[harmonic transition-state theory on rev-vdW-DF2] CHNH_ads → CNH_ads + H_ads on aluminum-terminated Al₃Ta(110) (remark: this method missed its lab check on barriers): log10 of the forward rate constant in s⁻¹ (200 °C) = -0.4, log10 of the forward rate constant in s⁻¹ (300 °C) = 2.0, log10 of the forward rate constant in s⁻¹ (400 °C) = 3.7, log10 of the backward rate constant in s⁻¹ (300 °C, per site at unit coverages) = 8.6
[r2SCAN+rVV10 with HSE06 band edges] zinc-blende InSb [F-43m], arsenic substitutional on indium (AsIn) (remark: a charge may not be stable; a lower state may be missing; this method missed its lab check): highest stable charge = 2 e
[r2SCAN + harmonic transition-state theory] near-interface Ge dangling bond with two Si and one Ge back-bonds at SiO₂ on strain-relaxed Si₀.₅Ge₀.₅(001), 0.5 Å into the Si0.5Ge0.5 from interface 2, total charge 0, reaction: Ge• + H2 → Ge-H + H (remark: one path at one site in one model; the released atom ends up bonded, not free; more than one step, with one saddle converged; only H's modes are counted; no tunnelling; the same calculation in HSE06 missed its lab check): kinetic isotope effect on the forward rate, hydrogen over deuterium (at 125 °C) = 3.9, kinetic isotope effect on the forward rate, hydrogen over deuterium (at 400 °C) = 2.6
[r2SCAN+rVV10] OCH₃-terminated α-cristobalite SiO₂(101) (4.9 OCH₃/nm²), reaction OMe* + SiMe3(NMe2) → NMe2* + SiMe3(OMe) (SiMe3(NMe2) = (dimethylamino)trimethylsilane), 1.63 nm² cell: Si-O distance at the transition state (a bond that the reaction forms) = 1.74 Å, N-Si distance at the transition state (a bond that the reaction forms) = 1.81 Å, O-Si distance at the transition state (a bond that the reaction breaks) = 2.07 Å, Si-N distance at the transition state (a bond that the reaction breaks) = 2.50 Å, lower bound on the transition state's imaginary frequency = 68 cm-1, zero-point correction to the transition-state energy (relative to the separated reactants) = 0.14 eV
[detailed balance with unit sticking on rev-vdW-DF2] MoO₂Cl₂ adsorbate on Mo₃Si(110), Si-terminated (remark: this method missed its lab check on binding energies): log10 of the desorption rate constant in s⁻¹ (200 °C) = -12.4, log10 of the desorption rate constant in s⁻¹ (300 °C) = -7.0, log10 of the desorption rate constant in s⁻¹ (400 °C) = -3.3
[ωB97M-V//PBE0-D3(BJ)] gas-phase reaction Hf(OiPr)4 → Hf(OiPr)3 + OiPr (remark: not checked against measurements): bond dissociation enthalpy at 298 K = 497.6 kJ/mol, Gibbs energy of reaction at 298 K and 1 bar = 438 kJ/mol, Gibbs energy of reaction at 500 K and 1 bar = 394 kJ/mol, Gibbs energy of reaction at 700 K and 1 bar = 350 kJ/mol
[HSE06 ΔSCF] ZrO₂-on-SiO₂ dielectric stack on the (001) surface of silicon, Si atom (bonded to 1 H at 1.49 Å and 3 Si at 2.37 to 2.43 Å; 0.5 Å into the Si from the Si/SiO2 interface at the channel's upper face) in a stack (remark: atoms' shifts narrowly missed their lab check; one small model of the interface; the frozen core made Si's shifts 12% too large in test molecules): core-level Si 2p binding-energy shift (relative to the mean line inside the Si) = 0.25 eV
[DFT-r2SCAN] amorphous Ga-Zn-O with Ga:Zn = 1:1, O atom (bonded to 4 Zn; 2.98 Å from the defect) at an O vacancy (charge +2; the missing O was bonded to 2 Ga and 1 Zn; nearest metals Ga at 1.9 Å, Ga at 2.0 Å, Zn at 2.2 Å, Zn at 3.1 Å and Ga at 3.2 Å) (remark: not checked against measurements; a learned potential made the glass; without the cell's charged background, about 0.2 eV higher per unit of positive charge; with the core hole its sign may differ): initial-state O 1s binding-energy shift (relative to its element's mean in the defect-free film) = 0.21 eV, initial-state O 1s binding-energy shift (relative to the same atom without the defect) = 0.08 eV
[DFT-r2SCAN] rutile (TiO₂), ruthenium substitutional on titanium (RuTi): distance from the Ru atom to its nearest neighbour, O (charge +1) = 1.94 Å, displacement of the Ru atom from the lattice site (charge +1) = 0.00 Å, distance from the Ru atom to its nearest neighbour, O (charge 0) = 1.95 Å, displacement of the Ru atom from the lattice site (charge 0) = 0.00 Å, distance from the Ru atom to its nearest neighbour, O (charge -1) = 2.00 Å, displacement of the Ru atom from the lattice site (charge -1) = 0.00 Å
[r2SCAN+rVV10] SiMe3(NMe2) adsorbed on bare RuO2(110), coverage 0.85 per nm², reacted: split into SiC3H9 (on O) and C2H6N (on Ru), 1 Si-N bond opened (remark: this method missed its lab check; the slab's magnetism is unchecked; the slab's magnetism is probably much exaggerated; other products may be lower): reactive adsorption energy from the gas (negative if exothermic) = -3.32 eV
[ωB97M-V//ωB97X-D3(BJ)] gas-phase fragmentation of TaO⁺ to O⁺ and neutral Ta (remark: not checked against measurements; includes a large, rough spin-orbit shift; an atom's spin-orbit lowering may be too small): dissociation energy at 0 K = 13.39 eV
[harmonic transition-state theory on RPBE//rev-vdW-DF2] the reaction Mo((CH3)3CN)2(N(CH3)2)2* → Mo((CH3)3CN)2(N(CH3)2)* + N(CH3)2* on Mo(110) precovered with 1.7 N(CH3)2 per nm², 1.75 nm² cell (remark: may be too fast, as any rise to the separated fragments isn't counted; the reactant is unbound in this method, so this means little): log10 of the forward rate constant in s⁻¹ (200 °C) = 8.4, log10 of the forward rate constant in s⁻¹ (300 °C) = 9.2, log10 of the forward rate constant in s⁻¹ (400 °C) = 9.9
[r2SCAN+rVV10 + harmonic transition-state theory on rescaled r2SCAN geometries and vibrations] orthorhombic NiSi [Pnma], Hᵢ migration, no tunneling, in the fastest direction, along [010], under 1 bar of H2, as if the solution stayed dilute and no compound formed (remark: not checked against measurements): log10 of the permeability in atoms/(m s) (100 °C) = 1.5, log10 of the permeability in atoms/(m s) (400 °C) = 9.4, log10 of the permeability in atoms/(m s) (800 °C) = 13.1
[r2SCAN+rVV10] NH₂/NH-terminated amorphous Si₃N₄ (4.3 NH₂/nm², 4.3 NH/nm²), reaction N-H* + MoO2Cl2 → N-MoO2Cl* + HCl at a full inhibitor layer of CF3COOH (bound by CF3COOH + NH2* → C2O2F3* + NH3; 3.4 per nm²), 1.16 nm² cell (remark: not checked against measurements; its edge-sharing tetrahedra may be unusually reactive; one patch of a glass that a learned potential made; the slab has a lower form): transition-state energy (relative to the separated reactants) = 0.54 eV, activation barrier (from the adsorbed state) = 1.37 eV, reaction energy (from the separated reactants to the adsorbed products) = 0.23 eV, reaction energy (from the separated reactants to the separated products) = 0.14 eV
[DFT-PBEsol] layered hexagonal (held flat) ZnO with Be on 33.3% of the cation sites, stress-free, one quasi-random Zn32Be16O48 cell (remark: not checked against measurements): lattice constant a = 3.150 Å, lattice constant c = 4.714 Å
[transition-state theory with Eckart tunneling on PW6B95-D3(BJ)//ωB97X-D3(BJ)] bimolecular gas-phase exchange SiBr₄ + AlH(CH₃)₂ → SiHBr₃ + Al(CH₃)₂Br (remark: not checked against measurements; overstated, as the saddle lies below the reactants): log10 of the rate constant in cm³ molecule⁻¹ s⁻¹ (100 °C, high-pressure limit) = -13.8, log10 of the rate constant in cm³ molecule⁻¹ s⁻¹ (200 °C, high-pressure limit) = -14.0, log10 of the rate constant in cm³ molecule⁻¹ s⁻¹ (300 °C, high-pressure limit) = -14.2, log10 of the rate constant in cm³ molecule⁻¹ s⁻¹ (400 °C, high-pressure limit) = -14.2
[CCSD(T)//ωB97X-D3(BJ)] gas-phase ion-pair formation e⁻ + Ru(allyl)(CO) → Ru(allyl)⁻ + CO⁺ + e⁻ (remark: not checked against measurements; some of this molecule's thresholds have a large triples correction; a ground state's spin is unsure; lacks the spin-orbit correction): thermochemical threshold energy at 0 K = 15.64 eV
[LDA on r2SCAN+rVV10 geometries] 180° wall between polar domains on the (21-30) plane of wurtzite Al₀.₇₀₄Sc₀.₂₉₆N, an IDB* with a kink every 2½ cells, whose step moves those kinks, one random arrangement of 216 sites (remark: not checked against measurements): wall energy = 221 mJ/m²
[DFT-r2SCAN] amorphous oxide with a metal composition of In:Ga:Zn = 2:1:1, 18 O atoms (those within 4 Å of the defect) at an O vacancy holding two H (charge 0; as two H on metals; the missing O was bonded to 2 In and 2 Zn; nearest metals Zn at 2.0 Å, In at 2.1 Å, In at 2.2 Å, Zn at 2.5 Å and Zn at 3.4 Å) (remark: not checked against measurements; a learned potential made the glass): mean initial-state O 1s binding-energy shift (relative to the same atoms without the defect) = 0.10 eV
[RPBE//r2SCAN+rVV10] MgCl2(10-14), reaction Mg* + THF(g) → Mg(THF)* at a top Mg atom (originally bonded to 5 Cl), 1.56 nm² cell (remark: not checked against measurements): reaction energy of the ligand's uptake = -0.48 eV
[DFT-HSE06] near-interface Si dangling bond with two C and one N back-bonds at nitrided SiO₂ on 4H-SiC(11-20), 0.6 Å into the 4H-SiC from interface 2, total charge -1, reaction: Si-H → bare Si + H in a nearby bond (remark: one path at one site in one model; the bonds that change differ from those named; this method missed its lab check): energy of the transition state relative to the neutral passivated site alone and an electron at the conduction edge of 4H-SiC = 3.13 eV, energy of the final state relative to the neutral passivated site alone and an electron at the conduction edge of 4H-SiC = 2.86 eV
[rev-vdW-DF2] decomposition of chemisorbed or physisorbed Al(C₂H₅)₂Cl to surface-bound Al(C₂H₅)₂ and Cl on Al/Rh-terminated RhAl(110): Al-Cl distance in the transition state (breaking bond) = 2.63 Å, magnitude of the transition state's imaginary frequency (rigid slab) = 46 cm-1, net Bader charge on the adsorbate in the transition state = -0.03 e, zero-point correction to the forward barrier = -0.04 eV
[DD-PBE0 on HSE06 geometries] monoclinic HfO2 [P21/c], W on Hf's site, charge -1, spin 3/2, about C1 symmetry, nucleus: W with 7 O at 2.03 to 2.72 Å, part of the defect and with the most spin (remark: transition-metal guests' couplings missed their lab check; much of the isotropic part may be the PAW potential's error; the PAW potential made test molecules' isotropic parts too large; the orbital term is left out, and may be large; the isotropic part lacks core polarization): isotropic ¹⁸³W hyperfine coupling a = -185 MHz
[DFT-HSE06] 4H-SiC [P6₃mc], boron–boron complex (BC–BC), 4H polytype, charge -1, spin 1/2, on the quasi-cubic site of C and the quasi-cubic site of C, about Cs symmetry, nucleus: C with 4 Si at 1.88 to 1.91 Å, 3.1 Å from the atom with the most spin, mean of 2 alike: isotropic ¹³C hyperfine coupling a = 17.5 MHz, axial ¹³C hyperfine coupling b (A∥ = a + 2b) = 4.81 MHz, net spin on the atom (in its Voronoi cell) = 0.046 electrons, net s spin on the atom (in its PAW sphere) = 0.003 electrons, net p spin on the atom (in its PAW sphere) = 0.025 electrons